First-principles data

## F-43m 3C-SiC with 0.926% N occupancy of the C site (4.5×10²⁰ cm⁻³), neutral dopants in a periodic supercell, undoped r2SCAN lattice parameters, without SOC
LAK on r²SCAN geometries results
remark: not checked against measurements
doping-induced shift of the lowest level of the split conduction band edge: -0.081 eV
spectral weight carried by the lowest level arising from the conduction-band-edge splitting: 33 %
ΔE of the second-lowest split CBM level (doped minus undoped): -0.016 eV
spectral weight of the second-lowest level of the split conduction band edge: 67 %

## GaAs (F-43m) with O on 6.25% of the As sites (1.4×10²¹ cm⁻³), periodic array of neutral dopants, at the undoped r2SCAN lattice, no spin-orbit coupling
r2SCAN results
remark: not checked against measurements; its carriers are neither clearly free nor bound; the conduction band edge is ill-defined
doping-induced shift of the lowest level of the split conduction band edge: -1.158 eV
spectral weight carried by the lowest level arising from the conduction-band-edge splitting: 57 %
ΔE of the second-lowest split CBM level (doped minus undoped): 0.862 eV
spectral weight of the second-lowest level of the split conduction band edge: 27 %
doping-induced conduction band edge shift ΔEc for the third split level from the bottom: 1.352 eV
spectral weight of the third-lowest level into which the conduction band edge splits: 11 %

## F-43m 3C-SiC with 0.926% Sb occupancy of the C site (4.5×10²⁰ cm⁻³), neutral dopants in a periodic supercell, undoped r2SCAN lattice parameters, without SOC
r2SCAN results
remark: not checked against measurements
doping-induced shift of the lowest level of the split conduction band edge: -0.175 eV
spectral weight carried by the lowest level arising from the conduction-band-edge splitting: 32 %
ΔE of the second-lowest split CBM level (doped minus undoped): 0.017 eV
spectral weight of the second-lowest level of the split conduction band edge: 66 %

## 2H-MoS2 (P63/mmc) with N on 6.25% of the S sites (2.3×10²¹ cm⁻³), bulk layered crystal, periodic array of neutral dopants, at the undoped r2SCAN+rVV10 lattice, no spin-orbit coupling
r²SCAN on r²SCAN+rVV10 geometries results
remark: not checked against measurements; its carriers are neither clearly free nor bound
doping-induced shift of the lowest level of the split conduction band edge: 0.069 eV
spectral weight carried by the lowest level arising from the conduction-band-edge splitting: 41 %
ΔE of the second-lowest split CBM level (doped minus undoped): 0.177 eV
spectral weight of the second-lowest level of the split conduction band edge: 22 %
doping-induced conduction band edge shift ΔEc for the third split level from the bottom: 0.279 eV
spectral weight of the third-lowest level into which the conduction band edge splits: 20 %

## hexagonal SiC (4H, P6₃mc) with 1.0×10²¹ In atoms/cm³ occupying 2.08% of the Si positions, periodic neutral impurity centers of 3m symmetry, hexagonal site with a first shell of 4 C, pristine r2SCAN lattice vectors, non-SOC calculation
LAK on r²SCAN geometries results
remark: not checked against measurements; another form is close in energy, and other methods may prefer it
doping-induced shift of the lowest level of the split conduction band edge (minority spin): 0.013 eV
minority-spin spectral weight of the lowest CBM sublevel: 28 %
shift due to doping of the second-lowest minority-spin level arising from the splitting of the conduction band minimum (CBM): 0.062 eV
spectral weight of the second-lowest-energy component of the split conduction band minimum in the minority-spin channel: 57 %
shift on doping of the third-lowest level into which the conduction band edge splits (minority spin): 0.236 eV
spectral weight of the third-lowest level into which the conduction band edge splits (minority spin): 8 %

## InAs (F-43m) with C replacing 3.7% of the In atoms (6.6×10²⁰ cm⁻³), periodically arranged neutral impurities, cell dimensions from r2SCAN+rVV10 for the undoped crystal, no spin-orbit interaction
LAK on r²SCAN geometries results
remark: not checked against measurements; its carriers are neither clearly free nor bound; the conduction band edge is ill-defined
doping-induced shift of the lowest level of the split conduction band edge: -0.799 eV
spectral weight carried by the lowest level arising from the conduction-band-edge splitting: 42 %
ΔE of the second-lowest split CBM level (doped minus undoped): 0.440 eV
spectral weight of the second-lowest level of the split conduction band edge: 53 %

## GaAs (F-43m) with O replacing 3.12% of the As atoms (6.9×10²⁰ cm⁻³), neutral dopants in a periodic supercell, undoped r2SCAN lattice parameters, without SOC
LAK on r²SCAN geometries results
remark: not checked against measurements; its carriers are neither clearly free nor bound; the conduction band edge is ill-defined
doping-induced shift of the lowest level of the split conduction band edge: -1.084 eV
spectral weight carried by the lowest level arising from the conduction-band-edge splitting: 34 %
ΔE of the second-lowest split CBM level (doped minus undoped): 0.171 eV
spectral weight of the second-lowest level of the split conduction band edge: 51 %

## heavily oxygen-doped InAs (F-43m, 1.1×10²¹ dopant atoms/cm³ on 6.25% of the arsenic sites), periodically arranged neutral impurities, cell dimensions from r2SCAN+rVV10 for the undoped crystal, no spin-orbit interaction
HSE06 on r²SCAN geometries results
remark: not checked against measurements; its carriers are neither clearly free nor bound; the conduction band edge is ill-defined
doping-induced shift of the lowest level of the split conduction band edge: -0.858 eV
spectral weight carried by the lowest level arising from the conduction-band-edge splitting: 71 %
ΔE of the second-lowest split CBM level (doped minus undoped): 1.512 eV
spectral weight of the second-lowest level of the split conduction band edge: 23 %

## 2H-WSe₂ (P63/mmc) doped on the Se site to N/(N + Se) = 6.25% (2.0×10²¹ cm⁻³), ordered uncharged dopants in a bulk layered crystal, r2SCAN+rVV10-optimized lattice of the undoped material, spin-orbit effects ignored
HSE06 on r²SCAN+rVV10 geometries results
remark: not checked against measurements; its carriers are neither clearly free nor bound
doping-induced shift of the lowest level of the split conduction band edge: 0.103 eV
spectral weight carried by the lowest level arising from the conduction-band-edge splitting: 43 %
ΔE of the second-lowest split CBM level (doped minus undoped): 0.298 eV
spectral weight of the second-lowest level of the split conduction band edge: 20 %
doping-induced conduction band edge shift ΔEc for the third split level from the bottom: 0.414 eV
spectral weight of the third-lowest level into which the conduction band edge splits: 15 %

## 1.56 at.% N-substituted Ge (Fd-3m, impurity density 6.8×10²⁰ cm⁻³), non-SOC calculation, ordered array of neutral impurities, host at its undoped r2SCAN lattice constants, conduction band edge defined at L
LAK on r²SCAN geometries results
remark: not checked against measurements; the conduction band edge is ill-defined
doping-induced shift of the lowest level of the split conduction band edge: -1.197 eV
spectral weight carried by the lowest level arising from the conduction-band-edge splitting: 8 %
ΔE of the second-lowest split CBM level (doped minus undoped): -0.058 eV
spectral weight of the second-lowest level of the split conduction band edge: 68 %
doping-induced conduction band edge shift ΔEc for the third split level from the bottom: 0.055 eV
spectral weight of the third-lowest level into which the conduction band edge splits: 11 %

## Si (Fd-3m) substitutionally doped with 1.5×10²¹ cm⁻³ N (3.12 at.%), neutral impurities periodically arranged on sites of 3m symmetry, undoped crystal's r2SCAN cell dimensions, no spin-orbit interaction
r2SCAN results
remark: not checked against measurements; another form is close in energy, and other methods may prefer it
doping-induced shift of the lowest level of the split conduction band edge (minority spin): -0.151 eV
minority-spin spectral weight of the lowest CBM sublevel: 55 %
shift due to doping of the second-lowest minority-spin level arising from the splitting of the conduction band minimum (CBM): 0.364 eV
spectral weight of the second-lowest-energy component of the split conduction band minimum in the minority-spin channel: 34 %

## 0.781 at.% As-substituted Ge (Fd-3m, impurity density 3.4×10²⁰ cm⁻³), non-SOC calculation, ordered array of neutral impurities, host at its undoped r2SCAN lattice constants, conduction band edge defined at L
HSE06 on r²SCAN geometries results
remark: not checked against measurements
doping-induced shift of the lowest level of the split conduction band edge: -0.281 eV
spectral weight carried by the lowest level arising from the conduction-band-edge splitting: 12 %
ΔE of the second-lowest split CBM level (doped minus undoped): -0.037 eV
spectral weight of the second-lowest level of the split conduction band edge: 84 %

## R3m-phase InGaZnO₄ doped on the Zn site at W/(W + Zn) = 25 at.% (3.1×10²¹ W atoms/cm³), ordered uncharged dopants of point symmetry m, crystal with separate gallium and zinc layers, r2SCAN-optimized lattice of the undoped material, spin-orbit effects ignored
HSE06 on r²SCAN geometries results
remark: not checked against measurements; another form is close in energy, and other methods may prefer it
ΔE on doping (lowest sublevel of the split CB edge, majority spin): -0.760 eV
spectral weight of the lowest majority-spin level of the split conduction band minimum: 62 %
doping-induced shift of the second-lowest sublevel of the split conduction band edge (majority spin): -0.254 eV
spectral weight of the second-lowest level into which the conduction band edge splits (majority spin): 24 %
shift on doping of the third-lowest level into which the conduction band edge splits (majority spin): 1.051 eV
spectral weight of the third-lowest level into which the conduction band edge splits (majority spin): 11 %

## Re-substituted 2H-WSe₂ (P63/mmc, 4.17% of W replaced, N_Re = 6.7×10²⁰ cm⁻³), bulk layered crystal, periodic array of neutral dopants, at the undoped r2SCAN+rVV10 lattice, site symmetry mm2, no spin-orbit coupling
r²SCAN on r²SCAN+rVV10 geometries results
remark: not checked against measurements; another form is close in energy, and other methods may prefer it
ΔE on doping (lowest sublevel of the split CB edge, majority spin): -0.508 eV
spectral weight of the lowest majority-spin level of the split conduction band minimum: 13 %
doping-induced shift of the second-lowest sublevel of the split conduction band edge (majority spin): 0.005 eV
spectral weight of the second-lowest level into which the conduction band edge splits (majority spin): 69 %
shift on doping of the third-lowest level into which the conduction band edge splits (majority spin): 0.130 eV
spectral weight of the third-lowest level into which the conduction band edge splits (majority spin): 12 %

## 2H-MoSe2 (P63/mmc) with N on 6.25% of the Se sites (2.0×10²¹ cm⁻³), bulk layered crystal, periodic array of neutral dopants, at the undoped r2SCAN+rVV10 lattice, no spin-orbit coupling
HSE06 on r²SCAN+rVV10 geometries results
remark: not checked against measurements; its carriers are neither clearly free nor bound
doping-induced shift of the lowest level of the split conduction band edge: 0.091 eV
spectral weight carried by the lowest level arising from the conduction-band-edge splitting: 45 %
ΔE of the second-lowest split CBM level (doped minus undoped): 0.248 eV
spectral weight of the second-lowest level of the split conduction band edge: 18 %
doping-induced conduction band edge shift ΔEc for the third split level from the bottom: 0.403 eV
spectral weight of the third-lowest level into which the conduction band edge splits: 15 %

## 0.463 at.% P-substituted Ge (Fd-3m, impurity density 2.0×10²⁰ cm⁻³), non-SOC calculation, ordered array of neutral impurities, host at its undoped r2SCAN lattice constants, conduction band edge defined at L
LAK on r²SCAN geometries results
remark: not checked against measurements
doping-induced shift of the lowest level of the split conduction band edge: -0.093 eV
spectral weight carried by the lowest level arising from the conduction-band-edge splitting: 23 %
ΔE of the second-lowest split CBM level (doped minus undoped): -0.024 eV
spectral weight of the second-lowest level of the split conduction band edge: 74 %

## Ge (Fd-3m) substitutionally doped with 1.4×10²¹ cm⁻³ Pb (3.12 at.%), non-SOC calculation, ordered array of neutral impurities, host at its undoped r2SCAN lattice constants, conduction band edge defined at L
r2SCAN results
remark: not checked against measurements
doping-induced shift of the lowest level of the split conduction band edge: -0.007 eV
spectral weight carried by the lowest level arising from the conduction-band-edge splitting: 72 %
ΔE of the second-lowest split CBM level (doped minus undoped): 0.047 eV
spectral weight of the second-lowest level of the split conduction band edge: 24 %

## hexagonal SiC (4H, P6₃mc) with 1.3×10²¹ In atoms/cm³ occupying 2.78% of the Si positions, periodic neutral impurity centers of 3m symmetry, hexagonal site with a first shell of 4 C, pristine r2SCAN lattice vectors, non-SOC calculation
LAK on r²SCAN geometries results
remark: not checked against measurements; another form is close in energy, and other methods may prefer it; its carriers are neither clearly free nor bound
doping-induced shift of the lowest level of the split conduction band edge (minority spin): 0.048 eV
minority-spin spectral weight of the lowest CBM sublevel: 83 %
shift due to doping of the second-lowest minority-spin level arising from the splitting of the conduction band minimum (CBM): 0.250 eV
spectral weight of the second-lowest-energy component of the split conduction band minimum in the minority-spin channel: 14 %

## 2H-WSe₂ (P63/mmc) doped on the W site to Nb/(Nb + W) = 12.5% (2.0×10²¹ cm⁻³), ordered uncharged dopants in a bulk layered crystal, r2SCAN+rVV10-optimized lattice of the undoped material, spin-orbit effects ignored
LAK on r²SCAN+rVV10 geometries results
remark: not checked against measurements
doping-induced shift of the lowest level of the split conduction band edge (minority spin): 0.086 eV
minority-spin spectral weight of the lowest CBM sublevel: 86 %
shift due to doping of the second-lowest minority-spin level arising from the splitting of the conduction band minimum (CBM): 0.173 eV
spectral weight of the second-lowest-energy component of the split conduction band minimum in the minority-spin channel: 10 %

## 4H-SiC (P63mc) with N on 2.78% of the Si sites (1.3×10²¹ cm⁻³), periodic array of neutral dopants, site beside 4 C (quasi-cubic), at the undoped r2SCAN lattice, site symmetry m, no spin-orbit coupling
LAK on r²SCAN geometries results
remark: not checked against measurements; another form is close in energy, and other methods may prefer it; the conduction band edge is ill-defined
doping-induced shift of the lowest level of the split conduction band edge (minority spin): -0.520 eV
minority-spin spectral weight of the lowest CBM sublevel: 20 %
shift due to doping of the second-lowest minority-spin level arising from the splitting of the conduction band minimum (CBM): -0.040 eV
spectral weight of the second-lowest-energy component of the split conduction band minimum in the minority-spin channel: 12 %
shift on doping of the third-lowest level into which the conduction band edge splits (minority spin): 0.193 eV
spectral weight of the third-lowest level into which the conduction band edge splits (minority spin): 66 %

## hexagonal SiC (4H, P6₃mc) with 3.0×10²¹ Sn atoms/cm³ occupying 6.25% of the C positions, periodic neutral impurity centers of 3m symmetry, hexagonal site with a first shell of 4 Si, pristine r2SCAN lattice vectors, non-SOC calculation
r2SCAN results
remark: not checked against measurements; another form is close in energy, and other methods may prefer it; the doped cell is a semimetal; the conduction band edge is ill-defined
doping-induced shift of the lowest level of the split conduction band edge: -2.753 eV
spectral weight carried by the lowest level arising from the conduction-band-edge splitting: 9 %
ΔE of the second-lowest split CBM level (doped minus undoped): -0.182 eV
spectral weight of the second-lowest level of the split conduction band edge: 15 %
doping-induced conduction band edge shift ΔEc for the third split level from the bottom: -0.095 eV
spectral weight of the third-lowest level into which the conduction band edge splits: 29 %

## Br-substituted 2H-MoSe₂ (P63/mmc, 1.56% of Se replaced, N_Br = 5.0×10²⁰ cm⁻³), ordered uncharged dopants in a bulk layered crystal, r2SCAN+rVV10-optimized lattice of the undoped material, spin-orbit effects ignored
LAK on r²SCAN+rVV10 geometries results
remark: not checked against measurements
doping-induced shift of the lowest level of the split conduction band edge: -0.086 eV
spectral weight carried by the lowest level arising from the conduction-band-edge splitting: 55 %
ΔE of the second-lowest split CBM level (doped minus undoped): -0.017 eV
spectral weight of the second-lowest level of the split conduction band edge: 35 %

## N-substituted 2H-WS₂ (P63/mmc, 1.56% of S replaced, N_N = 5.7×10²⁰ cm⁻³), ordered uncharged dopants in a bulk layered crystal, r2SCAN+rVV10-optimized lattice of the undoped material, spin-orbit effects ignored
r²SCAN on r²SCAN+rVV10 geometries results
remark: not checked against measurements
doping-induced shift of the lowest level of the split conduction band edge: 0.033 eV
spectral weight carried by the lowest level arising from the conduction-band-edge splitting: 74 %
ΔE of the second-lowest split CBM level (doped minus undoped): 0.102 eV
spectral weight of the second-lowest level of the split conduction band edge: 20 %

## hexagonal SiC (4H, P6₃mc) with 1.0×10²¹ Bi atoms/cm³ occupying 2.08% of the Si positions, neutral dopant in a periodic supercell, quasi-cubic site with 4 C neighbors, undoped r2SCAN lattice parameters, 3m site symmetry, without SOC
LAK on r²SCAN geometries results
remark: not checked against measurements; another form is close in energy, and other methods may prefer it
ΔE on doping (lowest sublevel of the split CB edge, majority spin): -0.762 eV
spectral weight of the lowest majority-spin level of the split conduction band minimum: 10 %
doping-induced shift of the second-lowest sublevel of the split conduction band edge (majority spin): -0.071 eV
spectral weight of the second-lowest level into which the conduction band edge splits (majority spin): 65 %
shift on doping of the third-lowest level into which the conduction band edge splits (majority spin): 0.052 eV
spectral weight of the third-lowest level into which the conduction band edge splits (majority spin): 18 %

## hexagonal SiC (4H, P6₃mc) with 1.3×10²¹ In atoms/cm³ occupying 2.78% of the C positions, periodic neutral impurity centers of 3m symmetry, hexagonal site with a first shell of 4 Si, pristine r2SCAN lattice vectors, non-SOC calculation
LAK on r²SCAN geometries results
remark: not checked against measurements; another form is close in energy, and other methods may prefer it
ΔE on doping (lowest sublevel of the split CB edge, majority spin): -0.110 eV
spectral weight of the lowest majority-spin level of the split conduction band minimum: 68 %
doping-induced shift of the second-lowest sublevel of the split conduction band edge (majority spin): 0.124 eV
spectral weight of the second-lowest level into which the conduction band edge splits (majority spin): 18 %

## GaAs (F-43m) with Se on 3.12% of the As sites (6.9×10²⁰ cm⁻³), periodic array of neutral dopants, at the undoped r2SCAN lattice, no spin-orbit coupling
HSE06 on r²SCAN geometries results
remark: not checked against measurements
doping-induced shift of the lowest level of the split conduction band edge: -0.127 eV
spectral weight carried by the lowest level arising from the conduction-band-edge splitting: 91 %
ΔE of the second-lowest split CBM level (doped minus undoped): 0.225 eV
spectral weight of the second-lowest level of the split conduction band edge: 8 %

## Re-substituted 2H-MoSe₂ (P63/mmc, 3.12% of Mo replaced, N_Re = 5.0×10²⁰ cm⁻³), ordered uncharged dopants in a bulk layered crystal, r2SCAN+rVV10-optimized lattice of the undoped material, spin-orbit effects ignored
LAK on r²SCAN+rVV10 geometries results
remark: not checked against measurements; the conduction band edge is ill-defined
ΔE on doping (lowest sublevel of the split CB edge, majority spin): -0.108 eV
spectral weight of the lowest majority-spin level of the split conduction band minimum: 21 %
doping-induced shift of the second-lowest sublevel of the split conduction band edge (majority spin): -0.044 eV
spectral weight of the second-lowest level into which the conduction band edge splits (majority spin): 64 %
shift on doping of the third-lowest level into which the conduction band edge splits (majority spin): 0.025 eV
spectral weight of the third-lowest level into which the conduction band edge splits (majority spin): 12 %

## Ge (Fd-3m) with Bi on 0.781% of the Ge sites (3.4×10²⁰ cm⁻³), periodic array of neutral dopants, at the undoped r2SCAN lattice, no spin-orbit coupling, conduction band edge taken at L
LAK on r²SCAN geometries results
remark: not checked against measurements
doping-induced shift of the lowest level of the split conduction band edge: -0.178 eV
spectral weight carried by the lowest level arising from the conduction-band-edge splitting: 19 %
ΔE of the second-lowest split CBM level (doped minus undoped): -0.019 eV
spectral weight of the second-lowest level of the split conduction band edge: 76 %

## InGaZnO4 (R3m) with Sb on 6.25% of the In sites (7.7×10²⁰ cm⁻³), crystal with Ga and Zn in separate layers, periodic array of neutral dopants, at the undoped r2SCAN lattice, no spin-orbit coupling
r2SCAN results
remark: not checked against measurements; the conduction band edge is ill-defined
doping-induced shift of the lowest level of the split conduction band edge: -0.569 eV
spectral weight carried by the lowest level arising from the conduction-band-edge splitting: 55 %
ΔE of the second-lowest split CBM level (doped minus undoped): 0.558 eV
spectral weight of the second-lowest level of the split conduction band edge: 44 %

## InAs (F-43m) with C replacing 1.56% of the In atoms (2.8×10²⁰ cm⁻³), periodically arranged neutral impurities, cell dimensions from r2SCAN+rVV10 for the undoped crystal, no spin-orbit interaction
LAK on r²SCAN geometries results
remark: not checked against measurements; its carriers are neither clearly free nor bound; the conduction band edge is ill-defined
doping-induced shift of the lowest level of the split conduction band edge: -0.358 eV
spectral weight carried by the lowest level arising from the conduction-band-edge splitting: 59 %
ΔE of the second-lowest split CBM level (doped minus undoped): 0.425 eV
spectral weight of the second-lowest level of the split conduction band edge: 38 %

## GaAs (F-43m) with O replacing 1.56% of the As atoms (3.4×10²⁰ cm⁻³), neutral dopants in a periodic supercell, undoped r2SCAN lattice parameters, without SOC
TASK on r²SCAN geometries results
remark: not checked against measurements; the conduction band edge is ill-defined
doping-induced shift of the lowest level of the split conduction band edge: -0.963 eV
spectral weight carried by the lowest level arising from the conduction-band-edge splitting: 24 %
ΔE of the second-lowest split CBM level (doped minus undoped): 0.147 eV
spectral weight of the second-lowest level of the split conduction band edge: 67 %

## R3m-phase InGaZnO₄ doped on the Zn site at Sn/(Sn + Zn) = 11.1 at.% (1.4×10²¹ Sn atoms/cm³), crystal with separate Ga and Zn layers, neutral dopants in a periodic supercell, undoped r2SCAN lattice parameters, without SOC
LAK on r²SCAN geometries results
remark: not checked against measurements; its carriers just fill a band of the ordered array, and might be free in a random alloy
doping-induced shift of the lowest level of the split conduction band edge: -0.314 eV
spectral weight carried by the lowest level arising from the conduction-band-edge splitting: 90 %
ΔE of the second-lowest split CBM level (doped minus undoped): 1.669 eV
spectral weight of the second-lowest level of the split conduction band edge: 9 %